- Nb3W4Mo in P4mm, (110) surface, 11.2 Å film: DFT-PBEsol surface energy 3.1 J/m²
- ScHfRhCo in F-43m, (110) surface plane, d_slab = 6.7 Å: DFT-r2SCAN (remark: doubtful) density of states within about 0.2 eV of the Fermi level 0.591 states/eV per atom
- MgHf₅Ir₆ in Immm, (001) surface plane, d_slab = 13.0 Å: HSEsol (remark: doubtful) density of states within about 0.2 eV of the Fermi level 0.543 states/eV per atom
- AgBS₂, slab cut parallel to the (100) plane, thickness ≈ 13 Å, indices referred to the ordered cell, Se substituted for the outermost S: HISS ionization energy 6.6 eV
- La₃Au₂Si₄ in C2/m: PET-OMAD-S (machine-learned potential) formation energy -0.9 eV per atom
- In₂Ga₄Te₃Se₃ in Cm: r2SCAN+D3(BJ) mean spacing of the layers 7.487 Å
- MnRuNiGa in F-43m: DFT (LDA) density of states within about 0.4 eV of the Fermi level 0.793 states/eV per atom, spin polarisation near the Fermi level 37.33 %, largest spin moment on one atom 2.987 μB, magnetocrystalline anisotropy (positive for an easy axis) 0.000 meV/atom, magnetocrystalline anisotropy per volume (positive for an easy axis) 0.000 MJ/m³, orbital moment of the most magnetic element 0.038 μB
- CoPdAs₆ in C2/m: TASK (remark: doubtful) density of states within about 0.4 eV of the Fermi level 0.352 states/eV per atom
- CdSn₅Te₅S in Cm: DFT-PBEsol volume 30 Å³ per atom
- Sc6CuSe2 in P-62m: DFT-r2SCAN density of states within about 0.4 eV of the Fermi level 1.015 states/eV per atom, shear modulus (Hill average) 48.60 GPa, Young's modulus (Hill average) 121.3 GPa, elastic constant C11 140.5 GPa, elastic constant C12 61.28 GPa, elastic constant C13 49.57 GPa
- TiMnSb in Pnma, (010) surface, 3.8 Å film: DFT-PBEsol (remark: doubtful) surface energy 1.5 J/m²
- Cu₂Te (dicopper telluride) in C2/m: r2SCAN+D3(BJ)+SOC density of states within about 0.4 eV of the Fermi level 0.224 states/eV per atom